Computed values

ruthenium iron phosphide RuFeP₄ (P2/m), biaxial ε∥ = -1%, (001) plane
functional: r²SCAN+rVV10
mh* (harmonic average over directions): 0.355 m_0
strain-induced change in total energy: 4.306 meV/atom
avg. in-plane stress (+ = tension): -5.079 GPa